DFT (r2SCAN) run on CrH (chromium(I) hydride) [P6_3/mmc, no. 194] finished: volume = 7.8 A^3/atom
DFT (r2SCAN) run on V7O3 [C2/m] finished: volume = 11.1 A^3/atom